Computed values

compound & case & functional & remark & isotropic hf interaction constant a of ⁶⁹Ga [MHz] & b(⁶⁹Ga) (axial hf term, A∥ = a + 2b) [MHz] \\
\hline
Ga1 N1 & Mn dopant on a Ga site complexed with a missing N atom, charge +1, spin 2, about Cs symmetry, nucleus: Ga with 4 N at 1.94 to 1.98 Å, 3.19 Å from the atom with the most spin, mean of 2 alike & r2SCAN on HSE06 geometries & the isotropic part lacks core polarization; in a test radical the isotropic part was over 25% off the all-electron value & 20.0 & 1.30 \\